First-principles data

beta-Ga2O3 (C2/m), arsenic incorporated on the oxygen sublattice (AsO), O site, CN = 3 (Ga), d_avg = 1.87 Å, M = 1 μB (q = +2), 0 μB (q = +1), metastable at q = +2
functional: r2SCAN meta-GGA
remark: one charge is never the lowest (negative U); the carrier changes its orbital on the way; the host also self-traps holes; such barriers missed their lab check, and real ones can be far lower
Marcus capture barrier (hole capture at charge +1): 0.05 eV

monoclinic HfO2, tin incorporated on the hafnium sublattice adjacent to an oxygen vacancy (SnHf–VO), O site in a shell of 3 Hf, mean radius 2.08 Å, charge states 0 and -1 with net moments of 0 μB and 1 μB respectively
functional: DD-r²SCAN
remark: such barriers missed their lab check, and real ones can be far lower
Marcus capture barrier (electron capture at charge 0): 0.03 eV

beta-Si3N4 (P63/m), vacancy of N next to a vacancy of Si, on the N site with 3 Si neighbours at a mean 1.73 Å, net spin 2 μB at charge +1 and 1 μB at charge 0
functional: HISS
remark: the carrier changes its orbital on the way; such barriers missed their lab check, and real ones can be far lower
Marcus capture barrier (hole capture at charge 0): 0.07 eV

GaN, germanium incorporated on the gallium sublattice adjacent to a hydrogen interstitial (Ge_Ga–H_i), N↑ − N↓ equivalent to 1 μB at q = +1 and 0 μB at q = 0, higher-lying local minimum at q = 0
functional: DD-r²SCAN
remark: one charge is never the lowest (negative U); the pair isn't bound at some charges; such barriers missed their lab check, and real ones can be far lower
Marcus capture barrier (electron capture at charge +1): 0.00 eV
classical capture barrier from the configuration-coordinate curves (hole capture at charge 0): 1.32 eV
Marcus capture barrier (hole capture at charge 0): 1.05 eV

Si, silicon vacancy (VSi), net spin moment: 1 μB for charge -1, 0 μB for charge -2
functional: DD-r²SCAN
remark: the spin is unsure; a lower electronic state was found; other motions may carry the capture; the carrier moves to other atoms on the way, and a lower barrier may exist; one vibration describes it poorly; such barriers missed their lab check, and real ones can be far lower
Marcus capture barrier (hole capture at charge -2): 0.34 eV

4H-SiC, oxygen incorporated on the carbon sublattice (OC), C(h) site, total magnetization 0 μ_B (q = +2) and 1 μ_B (q = +1)
functional: r2SCAN meta-GGA
remark: other motions may carry the capture; the carrier moves to other atoms on the way, and a lower barrier may exist; such barriers missed their lab check, and real ones can be far lower
Marcus capture barrier (electron capture at charge +2): 0.07 eV

HfZrO4 (Pc), Cu on Hf's site, net spin 3 μB at charge +2 and 4 μB at charge +1, in a metastable form at charge +2
functional: HISS
remark: the same atoms are lower as another defect; may be a broken-symmetry spin state; one charge is never the lowest (negative U); the spin is unsure; the carrier changes its orbital on the way; the host also self-traps holes; such barriers missed their lab check, and real ones can be far lower
Marcus capture barrier (hole capture at charge +1): 0.04 eV

low quartz (SiO2), oxygen–silicon divacancy (VO–VSi), N↑ − N↓ equivalent to 0 μB at q = 0 and 1 μB at q = -1, higher-lying local minimum at q = -1
functional: r2SCAN meta-GGA
remark: a lower electronic state was found; the carrier changes its orbital on the way; one vibration describes it poorly; such barriers missed their lab check, and real ones can be far lower
Marcus capture barrier (electron capture at charge 0): 0.05 eV
classical capture barrier from the configuration-coordinate curves (hole capture at charge -1): 0.03 eV
Marcus capture barrier (hole capture at charge -1): 0.03 eV

InGaZnO4 (P2/m), selenium incorporated on the oxygen sublattice (SeO), ordered cation arrangement, at the O site with 1 Ga and 3 In nearest neighbours, mean distance 2.15 Å, net magnetization 1 μB in charge state +1 and 0 μB in charge state 0, metastable structure in charge state +1
functional: r2SCAN meta-GGA
remark: one charge is never the lowest (negative U); from an extrapolated curve; such barriers missed their lab check, and real ones can be far lower
Marcus capture barrier (electron capture at charge +1): 0.52 eV
classical capture barrier from the configuration-coordinate curves (hole capture at charge 0): 0.10 eV
Marcus capture barrier (hole capture at charge 0): 0.11 eV

zinc-blende SiGe (F-43m), vacancy of Ge, an ordered alloy, net spin 0 μB at charge 0 and 1 μB at charge -1
functional: HISS
remark: the same atoms are lower as another defect; a lower electronic state was found; the spin is unsure; such barriers missed their lab check, and real ones can be far lower
Marcus capture barrier (electron capture at charge 0): 0.27 eV
Marcus capture barrier (hole capture at charge -1): 0.24 eV

corundum (Al2O3), iridium incorporated on the aluminum sublattice (IrAl), net spin moment: 2 μB for charge -2, 1 μB for charge -3
functional: DD-r²SCAN
remark: one charge is never the lowest (negative U); the spin is unsure; one vibration describes it poorly; from an extrapolated curve; such barriers missed their lab check, and real ones can be far lower
Marcus capture barrier (electron capture at charge -2): 0.10 eV

monoclinic ZrO2, rhenium incorporated on the zirconium sublattice (ReZr), net spin moment: 0 μB for charge +3, 1 μB for charge +2
functional: HSE06 hybrid DFT
remark: such barriers missed their lab check, and real ones can be far lower
Marcus capture barrier (electron capture at charge +3): 2.39 eV